Simulation summary

Q: What does PBEsol give for Co3Ir2Si10 (R-3m) (-1.6% biaxial strain in the (010) plane)?
A: The density of states within about 0.4 eV of the Fermi level is 0.331 states/eV per atom, the energy relative to the unstrained cell is 6.087 meV/atom and the mean in-plane stress, positive in tension is -4.573 GPa.

Q: What does PBE+D3 give for Cs2AgSbI6 (P4/mmm) (remark: doubtful)?
A: The elastic constant C44 is 7.41 GPa, the Poisson's ratio (Hill average) is 0.286, the longitudinal speed of sound in a polycrystal is 2.630 km/s, the transverse speed of sound in a polycrystal is 1.440 km/s and the elastic Debye temperature is 134.6 K.

Task: estimate the PBE+D3 result for AlB5Sb6 (P-62m).
Answer: density of states within about 0.4 eV of the Fermi level 0.108 states/eV per atom

Task: estimate the PBEsol result for HfSi3O8 (P3m1).
Answer: volume 20 Å³/atom

Q: What does PBEsol give for TaNb2P3 (Fdd2)?
A: The energy relative to the Cc order is -0.286 meV/atom.

Q: What does LAK give for vacancy-ordered double perovskite Cs2SnI6?
A: The calculated smallest direct gap is 0.656 eV.

Task: estimate the PBE+D3(BJ) result for InAlSb2 (P-4m2) (-0.5% uniaxial strain along [100]) (remark: without LO-TO splitting).
Answer: highest zone-center phonon 314 cm-1

Q: What does PBEsol give for TaWO5 (Amm2) (on the lattice of RuWO5)?
A: The mean distance to the nearest neighbour is 1.897 Å and the mean distance from the Ta site to its 6 nearest neighbours is 1.979 Å.